Calculated properties

HfTaV4 [F-43m] by r2SCAN meta-GGA => magnetic moment on the hafnium atom 0.09 μB, magnetic moment on the vanadium atom 0.30 μB
Al2ZrSc [Pmma] by r2SCAN meta-GGA => magnetic moment on the scandium atom 0.21 μB
Cm6ZrO12 [R-3] by r2SCAN meta-GGA => magnetic moment per Cm site 6.13 μB
MnBeCsSe3 [Cmcm] by r²SCAN+rVV10 => magnetic moment on the manganese atom 3.95 μB